First-principles data

Calculations on a Hg substitutional (Hg_C) in diamond (carbon) (charge -1, spin 1/2, about C3v symmetry, nucleus: C with 3 C at 1.48 to 1.51 Å and 1 Hg at 1.92 Å, 3.12 Å from the atom with the most spin, mean of 3 alike) with PBEsol on HSE06 geometries (remark: a mean over unlike nuclei or directions) yield a ¹³C Fermi contact term a of 1.54 MHz, a b(¹³C) (where A∥ = a + 2b) of 5.95 MHz and a spin-up minus spin-down electron count in the atom's Voronoi cell of 0.048 electrons.
With DD-PBE0 on HSE06 geometries, we obtain for a native Si interstitial (Si_i) in 4H-silicon carbide (4H polytype, charge +1, spin 1/2, about C1 symmetry, nucleus: C with 5 Si at 1.86 to 2.04 Å, 2.0 Å from the atom with the most spin) (remark: this charge is never the stable one; probably depends on the cell's size; sensitive to the k-mesh; rough, as it's sensitive to the k-mesh) a ¹³C Fermi contact term a of 68.3 MHz and a b(¹³C) (where A∥ = a + 2b) of -0.98 MHz.
Calculations on the C-Si pair (C_N–Si_Al) in wurtzite aluminum nitride in P6_3mc (charge +1, spin 1/2, about Cs symmetry, nucleus: C with 1 Si at 1.82 Å and 3 Al at 1.99 to 2.11 Å, part of the defect and with the most spin) with HSE06 yield a ¹³C Fermi contact term a of 26.2 MHz, a b(¹³C) (where A∥ = a + 2b) of 54.9 MHz, a spin-up minus spin-down electron count in the atom's Voronoi cell of 0.609 electrons, a s-orbital spin population in the atom's PAW sphere of 0.014 electrons and a p-orbital spin population in the atom's PAW sphere of 0.308 electrons.